Calculated properties

| formula | symmetry | functional | remark | energy of mixing from Nb3Si and Nb3Pb in the Pm-3n structure [meV/atom] |
|---|---|---|---|---|
| Nb$_{6}$PbSi | Pm-3 | PBEsol | doubtful: the cell and its end members may not have kept one structure | 31.21 |